compound	space group	case	functional	result
orthorhombic LiCu2F5	Cmcm	+2.4% uniaxial strain along [001], other dimensions held	PBEsol	average distance from each atom to its closest neighbor 1.924 Å; shortest F nearest-neighbour distance 1.899 Å; maximum distance from F to its first-shell neighbors 2.147 Å
calcite-type manganous carbonate	-	+2% biaxial strain in the (10-10) plane, other dimensions held	r2SCAN	average distance from each atom to its closest neighbor 1.476 Å; shortest O nearest-neighbour distance 1.295 Å; maximum distance from O to its first-shell neighbors 1.295 Å
ordered W0.5Mo0.5S2	-	2D form, -2% biaxial strain in its plane	PBE	average distance from each atom to its closest neighbor 2.402 Å; thickness t measured between outermost atomic centres 3.178 Å; shortest Mo nearest-neighbour distance 2.401 Å; maximum distance from Mo to its first-shell neighbors 2.406 Å
MnHg	Pm-3m	on the lattice of MnPd	PBE	average distance from each atom to its closest neighbor 2.704 Å; ⟨d⟩ from the Hg site to its 8 NNs 2.704 Å
rhombohedral Co4GaGe3	R3	+2% biaxial strain in the (11-20) plane, other dimensions held	PBEsol	average distance from each atom to its closest neighbor 2.370 Å; shortest Ga nearest-neighbour distance 2.427 Å; maximum distance from Ga to its first-shell neighbors 2.881 Å
monoclinic ordered Hf0.5Zr0.5O2	P21/m	+2% biaxial strain in the (001) plane, other dimensions held	PBEsol	average distance from each atom to its closest neighbor 2.062 Å; shortest Hf nearest-neighbour distance 2.050 Å; maximum distance from Hf to its first-shell neighbors 2.070 Å
hexagonal SrAuAs	P63/mmc	+3% biaxial strain in the (10-10) plane, other dimensions held	PBE	average distance from each atom to its closest neighbor 2.896 Å; shortest Sr nearest-neighbour distance 3.410 Å; maximum distance from Sr to its first-shell neighbors 3.478 Å
Ta3CN2	Amm2	-1.5% biaxial strain in the (001) plane, other dimensions held	PBE	average distance from each atom to its closest neighbor 2.086 Å; shortest Ta nearest-neighbour distance 2.036 Å; maximum distance from Ta to its first-shell neighbors 2.170 Å
Cd2ZnSTe2	Imm2	+2% biaxial strain in the (001) plane, other dimensions held	LDA	average distance from each atom to its closest neighbor 2.596 Å; shortest Cd nearest-neighbour distance 2.565 Å; maximum distance from Cd to its first-shell neighbors 2.768 Å
W2TeO9	Cmmm	-3.6% uniaxial strain along [100], other dimensions held	PBE	average distance from each atom to its closest neighbor 1.894 Å; shortest Te nearest-neighbour distance 1.907 Å; maximum distance from Te to its first-shell neighbors 1.913 Å
tetragonal Nb2Pt3Co3	P-4m2	on the lattice of Nb2Ru3Co3	PBEsol	average distance from each atom to its closest neighbor 2.608 Å; ⟨d⟩ from the Pt site to its 12 NNs 2.644 Å
beta-manganese(IV) oxide	P42/mnm	+2.25% uniaxial strain along [110], other dimensions held	PBEsol	average distance from each atom to its closest neighbor 1.874 Å; shortest O nearest-neighbour distance 1.866 Å; maximum distance from O to its first-shell neighbors 1.923 Å